Computed values

We ran DFT (r2SCAN) on NaPt<sub>3</sub>P (P4/nmm, no. 129) and found that its volume is 17.0 Å³ per atom.
We ran DFT (r2SCAN) on Y<sub>2</sub>Ru<sub>2</sub>Al(010) surface (Cmmm, no. 65) and found that its surface energy is 1.49 J/m².